Relaxed structures from a DFT study of Br on O's site in HfZrO4 (P21)

They can include metastable forms and reference structures, such as a clean host or a free molecule. Learned potentials proposed many of the starting structures, and made any amorphous part.

A periodic cell (BrHf16O63Zr16, charge +1), relaxed in r2SCAN with forces of up to 0.14 eV/Å left:
96
Lattice="-0.0046 0 10.5321 10.0993 0 5.2652 -0.0023 10.1551 5.266" pbc="T T T"
Br 2.063 0.437 2.143
Zr 1.051 2.795 2.502
O 2.846 3.236 3.369
O 0.168 1.376 3.88
O 0.182 6.377 3.88
O 5.413 1.309 3.999
O 0.152 3.899 4.074
O 3.002 0.674 4.638
O 7.977 0.658 4.591
O 2.848 5.805 4.555
Hf 3.871 2.534 5.131
Hf 1.211 0.028 5.441
Hf 6.3 0.022 5.548
Hf 1.166 5.132 5.453
O 7.202 3.238 5.94
O 2.13 8.266 5.861
O 2.186 3.291 5.964
O 9.925 1.344 6.426
O 4.851 6.331 6.439
O 4.861 1.284 6.54
O 4.851 3.816 6.67
O 2.149 0.72 7.194
O 7.24 0.741 7.233
O 7.183 5.736 7.154
O 2.147 5.796 7.197
Zr 1.168 2.575 7.712
Zr 6.277 7.538 7.704
Zr 1.228 7.678 7.694
Zr 6.21 2.576 7.763
Zr 3.868 0.007 8.072
Zr 8.957 0.041 8.061
Zr 3.853 5.089 8.067
Zr 8.887 5.154 8.084
Zr 4.314 10.068 8.234
O 2.871 3.251 8.627
O 7.941 3.277 8.606
O 3.028 8.227 8.595
O 7.958 8.269 8.566
O 0.129 1.279 9.044
O 5.234 6.322 9.126
O 0.199 6.385 9.116
O 5.212 1.272 9.176
O 0.18 3.818 9.318
O 5.224 3.802 9.336
O 0.234 8.937 9.29
O 5.398 8.826 9.41
O 2.788 0.746 9.844
O 7.904 0.751 9.847
O 7.866 5.836 9.832
O 2.859 5.791 9.862
Hf 3.836 2.544 10.377
Hf 8.909 2.566 10.369
Hf 3.876 7.589 10.379
Hf 8.902 7.622 10.363
Hf 6.221 0.003 10.682
Hf 1.14 5.109 10.663
Hf 6.191 5.083 10.701
O 7.215 3.275 11.231
O 2.202 8.352 11.213
O 2.146 3.277 11.257
O 7.254 8.343 11.266
O 9.892 1.288 11.712
O 4.841 6.341 11.745
O 9.89 6.381 11.749
O 4.828 1.265 11.795
O 9.873 8.929 11.839
O 4.823 3.81 11.919
O 9.899 3.836 11.921
O 4.884 8.894 11.963
O 7.136 0.699 12.481
O 2.099 5.741 12.461
O 7.192 5.769 12.451
Zr 6.218 2.599 12.982
Zr 1.175 7.615 12.96
Zr 6.238 7.613 13.02
Zr 3.833 5.075 13.33
Zr 8.917 5.118 13.329
O 2.878 8.324 13.85
O 7.921 3.261 13.867
O 7.955 8.365 13.864
O 5.213 6.338 14.382
O 0.143 8.858 14.474
O 5.198 3.808 14.575
O 5.229 8.885 14.614
O 7.886 5.847 15.084
Hf 8.883 2.552 15.607
Hf 3.854 7.595 15.617
Hf 8.947 7.658 15.593
Hf 1.013 10.135 15.707
Hf 6.203 5.061 15.926
O 7.281 8.374 16.491
O 9.885 6.396 16.986
O 9.939 8.921 17.14
O 9.815 3.906 17.156
O 4.922 8.854 17.215
Zr 8.859 10.146 18.513

A periodic cell (BrHf16O63Zr16, charge -1), relaxed in r2SCAN with forces of up to 0.32 eV/Å left:
96
Lattice="-0.0046 0 10.5321 10.0993 0 5.2652 -0.0023 10.1551 5.266" pbc="T T T"
Br 2.127 0.445 2.096
Zr 1.031 2.771 2.544
O 2.838 3.239 3.375
O 0.139 1.34 3.821
O 0.198 6.336 3.9
O 5.464 1.34 3.977
O 0.129 3.842 4.126
O 7.94 0.642 4.537
O 3.039 0.683 4.64
O 2.842 5.766 4.578
Hf 3.889 2.533 5.122
Hf 1.266 0.017 5.423
Hf 6.277 0.017 5.531
Hf 1.155 5.071 5.47
O 2.087 8.214 5.835
O 7.216 3.242 5.959
O 2.215 3.275 5.981
O 9.913 1.328 6.398
O 4.871 1.287 6.54
O 4.853 6.322 6.455
O 4.868 3.808 6.688
O 2.201 0.679 7.208
O 7.243 0.743 7.187
O 2.143 5.763 7.216
O 7.202 5.771 7.166
Zr 1.159 2.514 7.717
Zr 1.253 7.661 7.684
Zr 6.212 7.652 7.712
Zr 6.217 2.565 7.779
Zr 8.952 0.023 8.032
Zr 3.903 0.009 8.093
Zr 3.865 5.087 8.071
Zr 8.853 5.134 8.124
Zr 4.416 10.044 8.192
O 2.881 3.232 8.633
O 7.927 3.248 8.631
O 7.997 8.111 8.603
O 3.026 8.171 8.584
O 0.078 1.252 9.015
O 5.228 6.33 9.14
O 0.219 6.371 9.139
O 5.21 1.287 9.201
O 5.222 3.817 9.348
O 0.267 8.926 9.275
O 0.179 3.803 9.354
O 5.338 8.776 9.48
O 7.878 0.689 9.745
O 2.781 0.749 9.846
O 2.868 5.747 9.886
O 7.884 5.816 9.876
Hf 3.836 2.553 10.373
Hf 3.854 7.57 10.393
Hf 8.923 7.59 10.387
Hf 8.796 2.426 10.465
Hf 1.143 5.084 10.695
Hf 6.176 5.142 10.704
O 7.215 3.46 11.217
O 2.194 8.323 11.22
O 2.142 3.26 11.272
O 7.265 8.353 11.273
O 10.071 1.298 11.614
O 4.917 1.292 11.828
O 9.895 6.35 11.769
O 4.826 6.369 11.784
O 9.883 8.918 11.827
O 4.802 3.835 11.921
O 9.897 3.805 11.991
O 4.884 8.904 11.976
O 7.541 1.211 12.128
O 2.102 5.741 12.48
O 7.186 5.813 12.485
Zr 6.241 2.675 12.954
Zr 1.156 7.621 12.979
Zr 6.245 7.64 13.043
Zr 8.918 5.128 13.345
Zr 3.829 5.087 13.359
O 2.892 8.313 13.844
O 7.891 3.352 13.919
O 7.995 8.328 13.861
O 5.215 6.351 14.405
O 0.127 8.836 14.469
O 5.192 3.837 14.593
O 5.281 8.896 14.602
O 7.893 5.882 15.113
Hf 8.881 2.535 15.583
Hf 3.85 7.592 15.602
Hf 8.995 7.664 15.599
Hf 0.981 10.142 15.68
Hf 6.231 5.072 15.966
Hf 6.239 10.136 16.077
O 7.378 8.471 16.548
O 9.895 6.39 17.005
O 4.744 8.804 17.072
O 9.957 8.919 17.135
O 9.817 3.89 17.195
Zr 8.614 9.976 18.467

A periodic cell (BrHf16O63Zr16, charge -3), relaxed in r2SCAN with forces of up to 0.31 eV/Å left:
96
Lattice="-0.0046 0 10.5321 10.0993 0 5.2652 -0.0023 10.1551 5.266" pbc="T T T"
Br 2.198 0.497 2.094
Zr 0.995 2.773 2.543
O 2.792 3.275 3.38
O 0.112 1.337 3.796
O 0.183 6.334 3.901
O 5.56 1.36 4.047
O 0.098 3.842 4.14
O 7.969 0.596 4.552
O 2.814 5.781 4.578
O 3.002 0.693 4.68
Hf 3.873 2.5 5.08
Hf 1.261 0.015 5.421
Hf 6.227 -0.001 5.504
Hf 1.139 5.065 5.476
O 2.082 8.222 5.835
O 7.205 3.243 5.953
O 2.22 3.288 5.988
O 9.916 1.33 6.398
O 4.789 6.32 6.468
O 4.829 1.288 6.561
O 4.864 3.803 6.684
O 2.173 0.663 7.232
O 7.233 0.748 7.177
O 7.153 5.743 7.177
O 2.117 5.759 7.229
Zr 1.147 2.506 7.717
Zr 1.262 7.663 7.684
Zr 6.123 7.73 7.733
Zr 6.203 2.551 7.762
Zr 8.935 0.02 8.016
Zr 3.897 0.017 8.089
Zr 3.853 5.075 8.067
Zr 8.815 5.143 8.126
Zr 4.463 9.971 8.204
O 2.865 3.222 8.636
O 7.901 3.257 8.639
O 7.993 8.08 8.599
O 3.031 8.168 8.598
O 0.091 1.256 9.023
O 5.188 6.289 9.147
O 0.203 6.366 9.144
O 5.195 1.287 9.185
O 0.277 8.924 9.273
O 0.152 3.799 9.362
O 5.203 3.8 9.355
O 5.455 8.678 9.57
O 7.868 0.697 9.721
O 2.78 0.741 9.841
O 2.836 5.742 9.89
O 7.866 5.811 9.894
Hf 3.829 2.541 10.383
Hf 3.863 7.567 10.394
Hf 8.912 7.593 10.384
Hf 8.758 2.414 10.469
Hf 1.12 5.08 10.7
Hf 6.155 5.133 10.709
O 7.194 3.462 11.227
O 2.193 8.316 11.227
O 2.121 3.265 11.263
O 7.302 8.34 11.332
O 10.091 1.329 11.582
O 4.947 1.309 11.78
O 4.819 6.367 11.797
O 9.875 6.35 11.773
O 9.895 8.918 11.831
O 4.761 3.842 11.923
O 9.892 3.814 12.006
O 4.862 8.898 11.978
O 7.561 1.218 12.104
O 2.083 5.749 12.478
O 7.168 5.797 12.499
Zr 6.179 2.639 12.962
Zr 1.145 7.627 12.982
Zr 6.246 7.645 13.038
Zr 3.807 5.099 13.374
Zr 8.896 5.117 13.355
O 2.885 8.311 13.844
O 7.87 3.341 13.919
O 7.999 8.326 13.885
O 5.206 6.353 14.418
O 0.124 8.839 14.471
O 5.313 8.894 14.544
O 5.162 3.85 14.584
O 7.872 5.89 15.126
Hf 8.848 2.502 15.562
Hf 3.858 7.611 15.588
Hf 8.992 7.672 15.609
Hf 0.98 10.142 15.702
Hf 6.204 5.076 15.987
Hf 6.231 10.135 16.079
O 7.418 8.504 16.586
O 4.732 8.867 16.939
O 9.874 6.394 17.012
O 9.963 8.93 17.135
O 9.79 3.895 17.201
Zr 8.56 9.934 18.47

A periodic cell (BrHf16O63Zr16, charge -2, atomic moments summing to 0.8 μB), relaxed in r2SCAN with forces of up to 0.32 eV/Å left:
96
Lattice="-0.0046 0 10.5321 10.0993 0 5.2652 -0.0023 10.1551 5.266" pbc="T T T"
Br 2.169 0.472 2.098
Zr 1.022 2.767 2.542
O 2.824 3.252 3.377
O 0.133 1.338 3.809
O 0.194 6.335 3.897
O 5.497 1.345 3.995
O 0.12 3.84 4.132
O 7.956 0.627 4.543
O 2.829 5.77 4.572
O 3.024 0.685 4.667
Hf 3.884 2.516 5.103
Hf 1.27 0.017 5.42
Hf 6.259 0.019 5.516
Hf 1.15 5.069 5.473
O 2.087 8.214 5.832
O 7.216 3.245 5.956
O 2.223 3.283 5.984
O 9.921 1.329 6.398
O 4.861 1.29 6.545
O 4.819 6.323 6.462
O 4.871 3.807 6.689
O 2.193 0.675 7.219
O 7.245 0.748 7.184
O 2.132 5.76 7.221
O 7.178 5.765 7.171
Zr 1.158 2.51 7.718
Zr 1.263 7.663 7.681
Zr 6.154 7.711 7.724
Zr 6.217 2.563 7.773
Zr 8.95 0.023 8.027
Zr 3.906 0.015 8.088
Zr 3.862 5.084 8.071
Zr 8.834 5.141 8.122
Zr 4.45 9.969 8.175
O 2.877 3.228 8.635
O 7.921 3.256 8.632
O 7.995 8.102 8.603
O 3.042 8.158 8.586
O 0.088 1.254 9.019
O 5.212 6.311 9.145
O 0.217 6.369 9.14
O 5.204 1.29 9.186
O 0.277 8.925 9.274
O 0.171 3.801 9.357
O 5.218 3.809 9.353
O 5.402 8.734 9.56
O 7.881 0.699 9.73
O 2.786 0.746 9.843
O 2.858 5.744 9.889
O 7.881 5.816 9.884
Hf 3.839 2.545 10.38
Hf 3.864 7.568 10.399
Hf 8.92 7.593 10.384
Hf 8.788 2.424 10.465
Hf 1.138 5.083 10.697
Hf 6.171 5.139 10.705
O 7.212 3.46 11.22
O 2.197 8.318 11.224
O 2.139 3.265 11.269
O 7.293 8.355 11.307
O 10.086 1.313 11.598
O 4.945 1.309 11.799
O 4.829 6.368 11.792
O 9.891 6.352 11.771
O 9.895 8.918 11.83
O 4.795 3.84 11.925
O 9.899 3.809 11.998
O 4.878 8.905 11.981
O 7.554 1.213 12.118
O 2.099 5.743 12.479
O 7.185 5.807 12.488
Zr 6.223 2.656 12.958
Zr 1.152 7.623 12.979
Zr 6.253 7.647 13.036
Zr 8.912 5.125 13.35
Zr 3.825 5.09 13.367
O 2.889 8.317 13.842
O 7.887 3.345 13.919
O 8.005 8.329 13.874
O 5.216 6.351 14.409
O 0.127 8.839 14.47
O 5.183 3.842 14.592
O 5.308 8.896 14.552
O 7.887 5.885 15.118
Hf 8.874 2.522 15.576
Hf 3.859 7.601 15.58
Hf 8.997 7.669 15.605
Hf 0.989 10.141 15.692
Hf 6.22 5.079 15.98
Hf 6.239 10.136 16.071
O 7.404 8.49 16.565
O 4.745 8.843 16.95
O 9.889 6.391 17.008
O 9.964 8.923 17.137
O 9.81 3.891 17.197
Zr 8.59 9.955 18.467

A periodic cell (BrHf16O63Zr16, atomic moments summing to 0.8 μB), relaxed in r2SCAN with forces of up to 0.25 eV/Å left:
96
Lattice="-0.0046 0 10.5321 10.0993 0 5.2652 -0.0023 10.1551 5.266" pbc="T T T"
Br 2.105 0.477 2.13
Zr 1.044 2.794 2.503
O 2.834 3.256 3.368
O 0.159 1.379 3.874
O 0.183 6.375 3.878
O 5.476 1.316 4.024
O 0.145 3.9 4.073
O 7.993 0.639 4.6
O 2.846 5.808 4.561
O 2.983 0.69 4.678
Hf 3.866 2.525 5.115
Hf 1.211 0.034 5.441
Hf 6.273 0.008 5.528
Hf 1.164 5.132 5.454
O 7.202 3.246 5.941
O 2.126 8.256 5.863
O 2.186 3.289 5.966
O 9.919 1.353 6.432
O 4.829 6.323 6.448
O 4.848 1.284 6.546
O 4.854 3.809 6.671
O 2.131 0.713 7.213
O 7.231 0.734 7.223
O 2.136 5.786 7.206
O 7.173 5.755 7.159
Zr 1.163 2.572 7.712
Zr 6.237 7.574 7.708
Zr 1.236 7.677 7.696
Zr 6.21 2.567 7.757
Zr 3.864 0.011 8.064
Zr 8.954 0.045 8.053
Zr 3.854 5.082 8.068
Zr 8.871 5.164 8.079
Zr 4.327 10.058 8.247
O 2.871 3.241 8.623
O 7.936 3.283 8.6
O 3.034 8.212 8.6
O 7.981 8.257 8.555
O 0.133 1.278 9.053
O 5.228 6.298 9.132
O 0.199 6.383 9.119
O 5.208 1.27 9.162
O 0.176 3.817 9.318
O 5.223 3.792 9.337
O 0.242 8.941 9.285
O 5.449 8.767 9.423
O 2.794 0.737 9.839
O 7.899 0.765 9.835
O 7.873 5.828 9.843
O 2.857 5.778 9.867
Hf 3.838 2.539 10.38
Hf 8.9 2.569 10.37
Hf 3.883 7.586 10.375
Hf 8.902 7.623 10.357
Hf 6.219 0.003 10.674
Hf 1.136 5.106 10.666
Hf 6.189 5.08 10.703
O 7.216 3.285 11.229
O 2.207 8.351 11.215
O 2.14 3.276 11.25
O 7.266 8.329 11.282
O 9.887 1.295 11.711
O 4.868 1.28 11.76
O 4.843 6.346 11.754
O 9.888 6.383 11.75
O 9.878 8.932 11.839
O 4.807 3.82 11.917
O 9.898 3.839 11.922
O 4.88 8.892 11.955
O 7.14 0.693 12.479
O 2.095 5.743 12.463
O 7.185 5.765 12.46
Zr 6.191 2.587 12.981
Zr 1.176 7.622 12.96
Zr 6.243 7.619 13.019
Zr 3.833 5.088 13.34
Zr 8.911 5.113 13.331
O 2.886 8.317 13.847
O 7.918 3.26 13.864
O 7.963 8.366 13.867
O 5.218 6.346 14.395
O 0.158 8.861 14.479
O 5.188 3.821 14.575
O 5.245 8.889 14.583
O 7.885 5.849 15.087
Hf 8.87 2.544 15.597
Hf 3.867 7.613 15.618
Hf 8.947 7.662 15.598
Hf 1.014 10.141 15.724
Hf 6.199 5.067 15.938
O 7.298 8.395 16.491
O 9.884 6.399 16.989
O 4.904 8.849 17.146
O 9.945 8.922 17.139
O 9.81 3.906 17.158
Zr 8.852 10.135 18.521

A periodic cell (BrHf16O63Zr16, charge +1), relaxed in r2SCAN with forces of up to 0.15 eV/Å left:
96
Lattice="-0.0046 0 10.5321 10.0993 0 5.2652 -0.0023 10.1551 5.266" pbc="T T T"
O 2.319 0.896 1.794
Zr 1.318 2.838 2.171
Zr 3.853 0.042 2.779
O 2.914 3.236 3.342
Br 0.355 1.102 3.666
O 5.232 1.283 3.846
O 0.134 6.335 3.908
O 0.152 3.82 4.052
O 2.928 0.635 4.639
O 7.893 0.769 4.552
O 2.794 5.867 4.552
Hf 3.854 2.523 5.107
Hf 6.195 0.058 5.399
Hf 1.137 5.07 5.431
O 2.176 3.28 5.931
O 7.239 3.29 5.964
O 2.241 8.407 6.03
O 10.037 1.396 6.304
O 4.841 1.29 6.468
O 4.841 6.36 6.482
O 4.85 3.826 6.646
O 7.162 0.812 7.132
O 2.194 0.683 7.231
O 2.132 5.785 7.179
O 7.201 5.805 7.189
Zr 1.172 2.541 7.707
Zr 6.219 2.604 7.718
Zr 1.191 7.615 7.778
Zr 6.236 7.634 7.755
Zr 3.84 5.082 8.043
Zr 3.92 0.013 8.081
Zr 8.887 5.083 8.086
O 2.923 3.218 8.532
O 2.867 8.387 8.646
O 7.901 3.295 8.651
O 7.922 8.353 8.687
O 0.188 1.254 9.056
O 5.267 1.289 9.114
O 0.143 6.316 9.115
O 5.209 6.354 9.137
O 0.206 3.809 9.277
O 5.232 3.833 9.315
O 5.297 8.881 9.333
O 0.144 8.741 9.453
O 2.889 0.746 9.791
O 7.884 0.698 9.759
O 2.817 5.886 9.78
O 7.846 5.89 9.849
Hf 3.928 2.52 10.316
Hf 3.905 7.629 10.321
Hf 8.838 2.569 10.42
Hf 8.934 7.641 10.386
Hf 1.13 5.165 10.605
Hf 1.212 0.048 10.684
Hf 6.252 0.012 10.721
Hf 6.183 5.096 10.69
Hf 1.294 9.949 10.904
O 2.244 3.388 11.027
O 7.204 3.325 11.228
O 2.238 8.194 11.329
O 7.41 8.569 11.448
O 9.93 1.234 11.69
O 4.915 1.296 11.708
O 4.796 6.353 11.742
O 9.88 6.365 11.75
O 4.838 3.821 11.928
O 9.875 3.804 11.911
O 4.885 8.894 11.898
O 9.991 8.923 11.979
O 7.261 0.781 12.421
O 7.157 5.81 12.441
O 2.075 5.595 12.492
Zr 6.206 2.566 13.002
Zr 6.107 7.565 13.005
Zr 1.212 7.535 13.121
Zr 8.55 9.805 13.157
Zr 8.916 0.006 13.331
Zr 8.878 5.088 13.315
Zr 3.857 5.072 13.361
O 7.924 3.264 13.839
O 2.927 8.318 13.895
O 7.828 8.136 13.971
O 5.211 6.341 14.428
O 5.227 3.814 14.6
O 5.259 8.894 14.611
O 0.219 8.867 14.666
O 7.908 5.753 15.128
Hf 8.917 2.566 15.59
Hf 3.865 7.641 15.671
Hf 8.903 7.556 15.716
Hf 6.207 5.073 15.975
O 7.29 8.409 16.578
O 9.918 6.37 17.037
O 9.857 3.908 17.101
O 4.881 8.902 17.224
O 9.991 8.841 17.346

A periodic cell (BrHf16O63Zr16, charge -1), relaxed in r2SCAN with forces of up to 0.40 eV/Å left:
96
Lattice="-0.0046 0 10.5321 10.0993 0 5.2652 -0.0023 10.1551 5.266" pbc="T T T"
O 0.101 1.469 0.925
O 2.343 0.86 1.806
Zr 1.336 2.797 2.182
Zr 3.871 0.034 2.8
O 2.941 3.23 3.347
Br 0.245 1.055 3.591
O 5.235 1.281 3.872
O 0.162 6.327 3.924
O 0.165 3.807 4.084
O 7.885 0.732 4.496
O 2.914 0.66 4.635
O 2.805 5.818 4.576
Hf 3.864 2.525 5.109
Hf 6.21 0.025 5.487
Hf 1.135 5.06 5.462
O 2.186 3.275 5.947
O 7.234 3.376 5.951
O 2.202 8.389 6.039
O 4.879 1.295 6.503
O 4.832 6.366 6.524
O 4.847 3.835 6.647
O 7.404 1.071 6.938
O 2.214 0.664 7.208
O 2.134 5.804 7.191
O 7.201 5.819 7.213
Zr 1.176 2.516 7.723
Zr 6.256 2.628 7.693
Zr 1.126 7.65 7.788
Zr 6.236 7.645 7.766
Zr 3.833 5.089 8.063
Zr 8.898 5.091 8.103
O 2.917 3.225 8.542
O 7.955 8.318 8.65
O 7.906 3.326 8.67
O 2.848 8.387 8.652
O 0.175 1.214 8.998
O 5.298 1.302 9.115
O 0.18 6.273 9.136
O 5.217 6.36 9.152
O 0.199 3.759 9.322
O 5.235 3.846 9.326
O 5.307 8.887 9.321
O 0.151 8.707 9.457
O 7.834 0.685 9.76
O 2.897 0.765 9.778
O 2.827 5.847 9.797
O 7.862 5.884 9.867
Hf 3.947 2.528 10.313
Hf 3.9 7.618 10.322
Hf 8.847 2.565 10.414
Hf 8.965 7.652 10.389
Hf 1.131 5.129 10.628
Hf 1.236 0.03 10.656
Hf 6.2 5.107 10.726
Hf 1.293 9.958 10.87
O 2.29 3.4 11.069
O 7.207 3.299 11.232
O 2.19 8.178 11.298
O 7.385 8.526 11.358
O 9.935 1.23 11.655
O 4.908 1.293 11.71
O 4.792 6.349 11.753
O 9.873 6.364 11.77
O 4.732 8.873 11.811
O 4.858 3.812 11.943
O 9.879 3.796 11.94
O 9.926 8.939 11.957
O 7.241 0.758 12.405
O 2.095 5.617 12.508
O 7.148 5.76 12.462
Zr 6.212 2.551 13.012
Zr 6.113 7.668 13.029
Zr 1.209 7.544 13.097
Zr 8.311 9.706 13.165
Zr 8.853 5.09 13.349
Zr 3.984 10.148 13.34
Zr 3.887 5.087 13.359
O 7.935 3.227 13.841
O 7.931 7.883 13.945
O 2.902 8.295 13.903
O 5.207 6.346 14.466
O 5.241 3.816 14.607
O 0.228 8.862 14.639
O 5.157 8.856 14.693
O 7.95 5.673 15.189
Hf 8.866 2.51 15.62
Hf 8.914 7.526 15.715
Hf 3.825 7.6 15.697
Hf 6.194 5.107 15.98
Hf 6.217 10.151 15.967
O 7.271 8.385 16.545
O 9.922 6.347 17.054
O 9.874 3.889 17.158
O 4.863 8.894 17.246
O 9.975 8.837 17.317
Zr 8.901 10.145 18.567

A periodic cell (BrHf16O63Zr16, atomic moments summing to 0.7 μB), relaxed in r2SCAN with forces of up to 0.42 eV/Å left:
96
Lattice="-0.0046 0 10.5321 10.0993 0 5.2652 -0.0023 10.1551 5.266" pbc="T T T"
O 0.035 1.448 0.958
O 2.327 0.875 1.8
Zr 1.328 2.809 2.174
Zr 3.853 0.036 2.79
O 2.93 3.237 3.337
Br 0.257 1.072 3.608
O 5.231 1.278 3.854
O 0.155 6.331 3.92
O 0.161 3.814 4.069
O 7.895 0.762 4.529
O 2.906 0.657 4.629
O 2.805 5.844 4.569
Hf 3.851 2.531 5.103
Hf 6.201 0.064 5.412
Hf 1.138 5.068 5.449
O 2.179 3.279 5.939
O 7.236 3.305 5.957
O 2.224 8.392 6.036
O 4.841 1.296 6.471
O 4.839 6.36 6.511
O 4.85 3.828 6.647
O 7.226 0.903 7.057
O 2.191 0.67 7.214
O 2.133 5.792 7.191
O 7.205 5.808 7.208
Zr 1.17 2.536 7.71
Zr 6.239 2.597 7.704
Zr 1.158 7.634 7.785
Zr 6.237 7.634 7.764
Zr 3.922 0.007 8.074
Zr 3.84 5.085 8.056
Zr 8.899 5.081 8.099
O 2.919 3.22 8.535
O 7.907 3.304 8.655
O 7.935 8.341 8.673
O 2.853 8.389 8.658
O 0.177 1.236 9.01
O 5.267 1.278 9.106
O 0.182 6.29 9.14
O 5.218 6.356 9.151
O 0.219 3.786 9.292
O 5.234 3.832 9.319
O 5.299 8.883 9.331
O 0.136 8.719 9.459
O 7.839 0.661 9.765
O 2.881 0.758 9.784
O 2.837 5.87 9.798
O 7.859 5.883 9.86
Hf 3.937 2.523 10.312
Hf 3.909 7.632 10.335
Hf 8.844 2.562 10.412
Hf 8.952 7.648 10.386
Hf 1.145 5.148 10.623
Hf 1.214 0.034 10.673
Hf 6.193 5.097 10.707
Hf 1.279 9.959 10.865
O 2.276 3.397 11.056
O 7.197 3.292 11.217
O 2.221 8.206 11.317
O 7.398 8.546 11.401
O 9.928 1.232 11.663
O 4.905 1.295 11.71
O 4.802 6.361 11.752
O 9.879 6.367 11.764
O 4.85 3.82 11.935
O 9.869 3.802 11.92
O 4.837 8.91 11.872
O 9.953 8.93 11.967
O 7.244 0.763 12.422
O 2.103 5.626 12.501
O 7.15 5.755 12.451
Zr 6.213 2.563 13.004
Zr 6.131 7.607 13.024
Zr 1.212 7.543 13.109
Zr 8.389 9.673 13.187
Zr 8.91 -0.001 13.312
Zr 8.869 5.102 13.339
Zr 3.88 5.081 13.362
O 7.939 3.243 13.825
O 2.917 8.311 13.902
O 7.934 7.882 13.959
O 5.217 6.337 14.463
O 5.24 3.809 14.602
O 0.223 8.866 14.649
O 5.215 8.879 14.648
O 7.957 5.657 15.191
Hf 8.909 2.557 15.59
Hf 8.917 7.523 15.733
Hf 3.856 7.619 15.686
Hf 6.206 5.076 15.986
Hf 6.221 10.153 15.986
O 7.275 8.382 16.56
O 9.874 3.898 17.127
O 9.935 6.353 17.06
O 4.868 8.893 17.241
O 9.98 8.838 17.329

A periodic cell (BrHf16O63Zr16, charge +1), relaxed in r2SCAN with forces of up to 0.13 eV/Å left:
96
Lattice="-0.0046 0 10.5321 10.0993 0 5.2652 -0.0023 10.1551 5.266" pbc="T T T"
O 2.179 0.555 1.842
Zr 1.294 2.357 2.279
Zr 3.887 0.021 2.845
O 2.946 3.178 3.287
O 0.068 1.128 3.75
O 5.275 1.268 3.851
O 0.143 6.353 3.862
Br 0.312 3.621 4.296
O 2.799 0.824 4.521
O 2.876 5.823 4.564
Hf 3.863 2.583 5.106
Hf 1.165 0.008 5.397
Hf 6.218 0.013 5.406
Hf 1.322 5.354 5.732
O 2.139 8.227 5.924
O 7.304 3.354 5.993
O 2.373 3.474 6.098
O 9.965 1.232 6.327
O 4.849 1.283 6.434
O 4.843 6.363 6.462
O 4.934 3.836 6.687
O 0.038 4 6.903
O 2.183 0.75 7.127
O 7.239 0.768 7.083
O 7.163 5.819 7.196
O 2.247 5.952 7.366
Zr 6.245 2.549 7.706
Zr 6.2 7.632 7.745
Zr 1.228 2.587 7.775
Zr 1.151 7.723 7.819
Zr 3.847 0.019 8.018
Zr 8.831 5.099 8.001
Zr 3.923 5.065 8.102
O 7.891 8.399 8.591
O 7.902 3.171 8.676
O 2.927 3.265 8.659
O 2.868 8.396 8.664
O 0.194 1.25 9.061
O 5.231 1.271 9.118
O 5.22 6.366 9.143
O 0.207 6.349 9.178
O 5.275 3.822 9.347
O 0.164 8.862 9.337
O 5.223 8.894 9.321
O 0.193 3.788 9.431
O 7.742 0.483 9.681
O 2.87 0.743 9.808
O 7.864 5.864 9.79
O 2.872 5.801 9.898
Hf 8.903 7.613 10.331
Hf 3.928 2.543 10.352
Hf 3.846 7.615 10.384
Hf 8.504 2.102 10.488
Hf 1.164 5.081 10.726
Hf 6.218 5.125 10.708
O 2.238 3.26 11.211
O 2.177 8.376 11.238
O 7.259 8.398 11.23
O 7.227 3.377 11.271
O 9.961 1.333 11.686
O 4.843 6.363 11.745
O 4.859 1.273 11.769
O 9.873 6.456 11.809
O 4.864 3.825 11.934
O 4.86 8.898 11.913
O 9.934 8.906 11.879
O 7.384 0.938 12.167
O 7.206 5.801 12.443
O 2.136 5.793 12.479
Zr 6.214 2.603 13.022
Zr 1.144 7.617 12.997
Zr 6.219 7.611 12.981
Zr 8.88 10.084 13.207
Zr 8.921 0.034 13.303
Zr 3.839 5.072 13.317
Zr 8.915 5.122 13.371
O 7.965 8.226 13.828
O 7.936 3.28 13.878
O 2.84 8.36 13.877
O 5.221 6.345 14.382
O 0.149 8.878 14.545
O 5.242 3.82 14.611
O 5.215 8.87 14.56
O 7.861 0.776 14.993
O 7.89 5.834 15.137
Hf 8.914 2.543 15.627
Hf 3.861 7.603 15.604
Hf 8.891 7.625 15.635
Hf 1.191 10.084 15.858
Hf 6.201 5.103 15.956
Hf 6.078 10.082 15.96
O 7.198 8.372 16.51
O 9.859 6.346 17.013
O 4.808 8.889 17.198
O 9.889 8.912 17.175
O 9.944 3.773 17.261
